Simulation summary

Ta₂NbWC₄(112̄0) surface [No. 160], 7.8 Å slab by r2SCAN+SOC => density of states within about 0.2 eV of the Fermi energy 0.388 states/eV per atom
Fe3PtPd2 [Pmmm] by DFT-PBEsol => density of states within about 0.2 eV of the Fermi energy 0.625 states/eV per atom, electron spin polarization in an energy window around E_F -46.30 %, modulus of rigidity (Hill average) 95.85 GPa, Young's modulus E in the Hill approximation 248.8 GPa, maximum site-projected spin moment 2.981 μ_B, Poisson's ratio ν_H in the Hill approximation 0.298
Rh₂Ni₃, film, in (001) orientation,, slab thickness ca. 13 Å, Miller indices {110} in the underlying cubic lattice, Co substitution at the outermost Ni positions by vdW-DF-cx => density of states within about 0.2 eV of the Fermi energy 1.540 states/eV per atom, electron spin polarization in an energy window around E_F -19.63 %, maximum site-projected spin moment 1.832 μ_B
Fe₃PtNi₃ [No. 107] by DFT-PBEsol (remark: doubtful: it relaxed to a cell whose proportions differ from the given one's by over 8%) => density of states within about 0.2 eV of the Fermi energy 1.074 states/eV per atom, electron spin polarization in an energy window around E_F -58.12 %, modulus of rigidity (Hill average) 76.08 GPa, Young's modulus E in the Hill approximation 204.7 GPa, C11 383.8 GPa, C12 96.47 GPa
Ru₂CoCuAl₂ [No. 123] by HISS => density of states within about 0.2 eV of the Fermi energy 0.602 states/eV per atom
BAs, film, in (110) orientation,, thickness of about 12 Å, with substitution of the outermost As by Sb by r2SCAN+D3(BJ) => density of states within about 0.2 eV of the Fermi energy 0.033 states/eV per atom
Ni₆ZnGa₈(0001) surface [No. 148], 9.7 Å slab by r2SCAN+rVV10 => density of states within about 0.2 eV of the Fermi energy 0.297 states/eV per atom
Nb₃Ru [No. 71] by optB88-vdW => density of states within about 0.2 eV of the Fermi energy 0.638 states/eV per atom, average Fermi velocity 5.399 10⁵ m/s
MnSnSe₄ [No. 12], two-dimensional structure, 1-layer by v2-sregTM => density of states within about 0.2 eV of the Fermi energy 0.180 states/eV per atom, electron spin polarization in an energy window around E_F 7.67 %, maximum site-projected spin moment 3.063 μ_B
La₂Ni₃Si₂, film, in (001) orientation,, thickness ≈ 12 Å, indices referred to the ordered cell, Pt substituted for the outermost Ni by DFT-HSE06 => density of states within about 0.2 eV of the Fermi energy 0.432 states/eV per atom
CaSc₂Pd₂ [No. 127] by optPBE-vdW (remark: doubtful) => density of states within about 0.2 eV of the Fermi energy 0.811 states/eV per atom
MgPtCuIn [F-43m], (110) surface, 4.5 Å film by DFT-r2SCAN => density of states within about 0.2 eV of the Fermi energy 0.500 states/eV per atom
Ca₃Zn₂Si₄(010) surface [No. 12], 4.1 Å slab by r2SCAN+rVV10 => density of states within about 0.2 eV of the Fermi energy 0.645 states/eV per atom
RhCu₂In(100) surface [No. 119], 5.8 Å slab by DFT-r2SCAN => density of states within about 0.2 eV of the Fermi energy 0.345 states/eV per atom
CoNi2Al4 [R-3m] by DFT-HSE06 => density of states within about 0.2 eV of the Fermi energy 0.139 states/eV per atom
HfTaMn2 [P4/mmm], (110) surface, 4.3 Å film by DFT-r2SCAN => density of states within about 0.2 eV of the Fermi energy 0.956 states/eV per atom, electron spin polarization in an energy window around E_F -30.32 %, maximum site-projected spin moment 2.655 μ_B